DFT results

Task: estimate the LDA+U result for BaHfO6SrTi (space group I-4) (remark: doubtful: it includes the strain energy of another functional's geometry).
Answer: E_mix (ref. BaSrHf2O6 and BaSrTi2O6, both I-42m) 4.78 meV/atom